HfTiSi2 (Pmc21), 1 + 1 superlattice; DFT-r2SCAN; N(E) within ~0.4 eV of EF: 0.323 states/eV per atom
NaAgCl₂ (P4/mmm, tetragonal), SL with (m, n) = (1, 1); DFT-PBEsol; effective mass of electrons: 0.29 mₑ
GeSi₂ (I4₁/amd, tetragonal); DFT-PBE; atomic volume: 21.5 Å³ per atom
BiSbSTe₂, two-dimensional structure, parallel bilayer, Te-on-Te stacking; r2SCAN+D4 (remark: doubtful); CBM depth below vacuum: 4.20 eV